Task: estimate the RPBE on rescaled r2SCAN geometries result for a free-standing 1.7 nm thick (010) film of HfSi2 in Cmcm (11 atomic layers, both faces Si-terminated and cut 2.10 Å above the next Hf layer, 300 K, current along [100]) (remark: not checked against measurements).
Answer: ballistic conductance per unit width at E − EF = -0.2 eV 13.1 G₀/nm, ballistic conductance per unit width at E − EF = -0.1 eV 12.8 G₀/nm, ballistic conductance per unit width at E − EF = +0.1 eV 12.1 G₀/nm and ballistic conductance per unit width at E − EF = +0.2 eV 11.8 G₀/nm

Q: What does r²SCAN give for Br hopping between interstitial positions in VSi2 in P6_222, #180 (minimum-energy state with Br replacing and expelling an Si atom, at the highest saddle for diffusion within the (001) plane, 3 V and 2 Si around Br, displaced host Si) (remark: rough, from a coarse k-mesh)?
A: The V_rel is 34.9 Å^3.

Task: estimate the r2SCAN on HSE06 geometries result for Ag on C's site in C in Fd-3m (charge -1, spin 1, about C3v symmetry, nucleus: C with 4 C at 1.47 to 1.56 Å, 2.64 Å from the atom with the most spin, mean of 3 alike).
Answer: atomic spin population (Voronoi partitioning) -0.008 electrons

Task: estimate the HSE result for a defect pair of an interstitial H atom and substitutional Ga on the Mg site (H_i–Ga_Mg) in rock-salt MgO (charge +1, spin 1/2, about C4v symmetry, nucleus: O with 5 Mg at 2.11 to 2.20 Å and 1 Ga at 2.12 Å, 2.56 Å from the atom with the most spin, mean of 4 alike) (remark: this charge is never the stable one).
Answer: smallest-magnitude principal value of the ¹⁷O hyperfine tensor -66.2 MHz, ¹⁷O A-tensor eigenvalue of intermediate magnitude -66.3 MHz, oxygen-17 hyperfine interaction tensor eigenvalue farthest from zero -103 MHz and core correction A1c to the ¹⁷O Fermi-contact hyperfine coupling 8.96 MHz

Task: estimate the GGA-PBEsol result for P diffusion along the Cu(111)/β-Si3N4(0001) coincidence interface (9:1 lattice match, 0° rotation, strains of -0.3% and -0.3% in Si3N4) (remark: the same calculation in r2SCAN missed its lab check; an idealized interface; may depend on the cell's width).
Answer: migration energy of the P interstitial or interstitialcy along [-101] 1.51 eV and migration energy of the P interstitial or interstitialcy along [1-21] 1.51 eV

Task: estimate the PBE0-D3(BJ)//ωB97X-D3(BJ) result for the product complex of the gas-phase abstraction Co(tmeda)Cl2 + NH2 → Co(CH3N(CH2)CH2CH2N(CH3)CH3)Cl2 + NH3 (triplet; tmeda: tetramethylethylenediamine) (remark: not checked against measurements; spin-contaminated).
Answer: enthalpy relative to the separated reactants at 298 K -128.5 kJ mol⁻¹

Q: What does RPBE//r2SCAN+rVV10 give for the reaction Al* + 3 F* + 2 SiBr4(g) → Al vacancy + AlFBr2(g) + 2 SiFBr3(g) at a top Al atom (originally bonded to 5 F) on α-AlF3(11-20) (1.39 nm² cell) (remark: r2SCAN+rVV10 missed its lab check on which materials etch)?
A: The overall reaction energy per removed atom is 1.71 eV.

Task: estimate the harmonic transition-state theory on RPBE//rev-vdW-DF2 result for SiH3N(CH3)2* → SiH2N(CH3)2* + H* on Ni/Si-terminated NiSi(111) with 1.9 Cp/nm² preadsorbed (lateral cell area: 1.54 nm²) (remark: the saddle has no imaginary mode on a rigid slab; any barrier to entering the layer is left out; the saddle is mainly another motion than the bond's breaking; may be too fast, as any rise to the separated fragments isn't counted).
Answer: log10 of the reactive sticking coefficient at 300 °C, neglecting site blocking by the layer -12.0